## Sn3Te2S2 (space group C2/m, monoclinic)
GGA-PBEsol results
elastic Debye temperature: 185.6 K

## Ag2Cu3F8 (space group C2/m)
GGA-PBEsol results
elastic Debye temperature: 161.6 K

## Zr2ZnO (space group Cmcm, orthorhombic)
GGA-PBEsol results
elastic Debye temperature: 429.1 K

## Ga5PAs4 (space group Imm2)
SevenNet-0 (machine-learned potential) results
elastic Debye temperature: 280.3 K